DFT results

We ran HSE06-D3(BJ)//r2SCAN+rVV10 on the reaction GaCl3(NH3)* + NH3(g) → GaCl3(NH3)2* at a top Ga atom (originally bonded to 3 O) on bare β-Ga2O3(010) (1.37 nm² cell) (remark: not checked against measurements; a state may be metastable; the surface is metastable, as it has a lower form) and found that its reaction energy of the ligand's uptake is -0.97 eV.

When AlH3F(ads) on RuAl(100) with Al termination is calculated with optB88-vdW//rev-vdW-DF2 (remark: the same calculation in rev-vdW-DF2 missed its lab check), the formation energy (against Al(s), HF(g) and H2(g)) is -3.84 eV.

When isopropanol adsorbed on bare (100) face of TiN (1.16 nm² supercell) is calculated with r2SCAN+rVV10 (remark: its electronic state is in doubt), the shortest distance from the molecule's O to the surface's Ti is 2.26 Å, the shortest distance from the molecule's H to the surface's N is 2.25 Å and the net Bader charge of the adsorbed molecule is -0.03 e.

When the reaction Si-N + NH3 → Si-NH2 + H-N of one molecule with one Si-N bond in amorphous SiBCN with 8% H (modelled as Si28B24N54C8H10) (at one 1.75 Å bond picked as typical, with the attacked Si bonded to 4 N, and the leaving N to 3 Si at angles of 99° and 125° to the bond, in the product) is calculated with r2SCAN+rVV10 (remark: the glass is a bond-switching model; the attacked bond doesn't fully break; the search may have missed a lower form), the Bader charge of the attacked Si is 3.12 e, the Bader charge of the leaving N is -2.00 e, the Bader charge of the molecule's N is -1.56 e and the Bader charge of the transferred H is 0.38 e.